r²SCAN gives Ti substituting for Ni at the coincidence interface of NiAl(110) with bcc Ta(110) (one solute atom per 0.70 nm², matched at 2:3 surface cells, rotated by 0°, Ta strained by 0.1% and 0.1%) (remark: not checked against measurements; an idealized interface, with no sites tried inside the Ta; the conductor would break within itself first) an E_seg^FS, substitutional solute from bulk NiAl to the NiAl fracture surface (negative = bound) of -0.95 eV.